According to r2SCAN+U, orthorhombic SrV₂O₅ [Pmmn, no. 59] has an energy above the ground-state hull of 0.0 meV atom⁻¹ and a calculated density of 4.19 g/cm3.
At the r2SCAN+rVV10 with HSE06 band edges level, a Fe atom occupying a W lattice site in tungstenite (tungsten disulphide) [P6₃/mmc, no. 194] shows a (3−/2−) level relative to the valence band maximum of 1.55 eV and a (3−/2−) level's depth below the conduction band minimum of 0.03 eV.
According to DD-RSH-CAM, a Li atom occupying a Mg lattice site in tetragonal MgBeS₂ [I4̄2d, no. 122] has a (−/+) level relative to the valence band maximum of 1.25 eV and a (−/+) level's depth below the conduction band minimum of 3.75 eV.
At the r2SCAN with HSE06 band edges level, a missing As atom in cristobalite-type boron arsenate (remark: further charges may be stable) shows a zero-phonon line (ZPL) for electron capture at q = 0 of 3.43 eV, a Franck–Condon relaxation energy on electron trapping by the 0 charge state of 1.11 eV, a peak photon energy emitted if electron capture by the 0 charge state is radiative of 2.32 eV and a PL FWHM (300 K, electron capture, initial charge 0) of 0.79 eV.
According to r2SCAN with HSE06 band edges, a missing O atom in β-La₂WO₆ (site at 0.17 0.3 0.25, multiplicity 4, Wyckoff letter a) (remark: further charges may be stable) has an unpaired-electron count n_unp at a net charge of +2 of 0.00, an unpaired-electron count n_unp at a net charge of +1 of 1 and an unpaired-electron count n_unp at a net charge of 0 of 0.00.
According to r2SCAN with HSE06 band edges, a Sb atom occupying a Ge lattice site in trigonal potassium fluorogermanate has a (0/+) level relative to the valence band maximum of 5.61 eV, a (0/+) level's depth below the conduction band minimum of 3.13 eV, a (−/0) level relative to the valence band maximum of 6.05 eV and a (−/0) level's depth below the conduction band minimum of 2.69 eV.
According to r2SCAN+U, a random alloy of Lu0.25Y0.75NiO3 [Pnma] has an E_mix of 3.8 meV atom⁻¹, a ΔH_mix/[x(1 − x)] of 0.101 eV per shared site, a net magnetic spin moment μ_spin of 0.20 Bohr magnetons per atom, a calculated density of 6.84 g/cm3 and a (V − V_Vegard)/V_Vegard of 0.1 %.
At the DD-RSH-CAM level, a Cr atom occupying a Cu lattice site in tetragonal Cu₂BeSiS₄ [I4̄2m, no. 121] shows a (0/+) level relative to the valence band maximum of 1.51 eV, a (0/+) level's depth below the conduction band minimum of 1.78 eV, a (2−/0) level relative to the valence band maximum of 3.01 eV and a (2−/0) level's depth below the conduction band minimum of 0.28 eV.
According to HSE06, Sr vacancy (v_Sr) diffusion in fluorite-type strontium difluoride (charge state -2) (remark: not checked against measurements) has an energy barrier of the shortest elementary jump (4.09 Å) of 2.17 eV.
According to r2SCAN with HSE06 band edges, a Cr atom occupying a Ti lattice site in trigonal CaTiTeO₆ [P312, no. 149] has an emission bandwidth at 300 K for hole capture by a center of charge -1 of 0.66 eV.
At the r²SCAN level, the (010) surface plane of orthorhombic Sc₃Ir₄Al [Pmmm, no. 47] (terminated by ScIr₂Al over Sc₂Ir₂) shows a workfunction of 4.52 eV.
According to r²SCAN, the (110) surface plane of monoclinic Al₂Ge₂O₇ [C2/c, no. 15] (terminated by half a layer of Ge₂O₂ over O, from the bulk band edges) has an electron affinity of 3.46 eV.
At the r²SCAN level, the (101) surface plane of orthorhombic LaIn₂ [Imma, no. 74] (terminated by La over 2 In) shows a workfunction of 2.87 eV.
According to r2SCAN+rVV10, monoclinic C₇H₇NO₆Zn [C2/c, no. 15] has an electron affinity (EA) of a single layer of 2.61 eV, a vertical distance between the top and bottom atoms of a layer of 5.21 angstrom, a bulk interlayer spacing of 3.38 angstrom and a min. interlayer contact length of 1.70 angstrom.
According to HSE06, the (101̄0) surface plane of hexagonal CuAuGa₂O₄ [P6̄m2, no. 187] (terminated by AuO₂ over 2 Ga, from the bulk band edges) has an electron affinity of 4.08 eV.
At the HSE06 level, the (110) surface plane of tetragonal Zn₂GeSiAs₄ [I4̄, no. 82] (terminated by ZnSiAs₂ over ZnGeAs₂, from the bulk band edges) shows an electron affinity of 3.95 eV.
According to r2SCAN with HSE06 band edges, Li in an interstitial position in cubic yttrium(III) carbonate [I2₁3, no. 199] (remark: further charges may be stable) has a (0/+) level relative to the valence band maximum of 5.88 eV and a (0/+) level's depth below the conduction band minimum of 1.85 eV.
According to HSE06, the (101̄0) surface plane of wurtzite aluminium antimonide (terminated by AlSb over AlSb, from the bulk band edges) has an electron affinity of 3.47 eV. When AlSb (zincblende, F-43m) is measured, the electron affinity is 3.65 eV.
According to r2SCAN with HSE06 band edges, a Nb atom occupying a Ti lattice site in monoclinic titanium pyroarsenate [C2/c, no. 15] has an emission bandwidth at 300 K for hole capture by a center of charge 0 of 0.66 eV.
At the HSE06 level, a Ni atom occupying a Ti lattice site in monoclinic lead titanium oxide [C2/c, no. 15] (crystallographic site 4e, x/a = 0, y/b = 0.7, z/c = 0.25) (remark: further charges may be stable) shows a (2+/4+) level relative to the valence band maximum of 0.23 eV, a (2+/4+) level's depth below the conduction band minimum of 3.62 eV, a (0/2+) level relative to the valence band maximum of 0.56 eV, a (0/2+) level's depth below the conduction band minimum of 3.30 eV, a (−/0) level relative to the valence band maximum of 1.09 eV and a (−/0) level's depth below the conduction band minimum of 2.76 eV.
According to r2SCAN with HSE06 band edges, fergusonite lanthanum orthoniobate [C2/c, no. 15] has a p-type limit of EF − EV of 1.16 eV.
At the r2SCAN+rVV10 level, SrH4P2O6 [P-1] shows a vertical distance between the top and bottom atoms of a layer of 8.03 angstrom, a bulk interlayer spacing of 7.36 angstrom and a min. interlayer contact length of 1.72 angstrom.
According to r²SCAN, the (110) surface plane of orthorhombic Fe₅Pt [Cmmm, no. 65] (terminated by half a layer of Fe over Fe and Fe) has an outward relaxation of surface Fe atoms relative to the slab center of -0.33 angstrom.
According to HSE06, the (011) surface of MnFe(BO3)2 [P-1] (ending in 2 O over MnFeB2O2, from the bulk band edges) has an ionisation energy of 7.92 eV.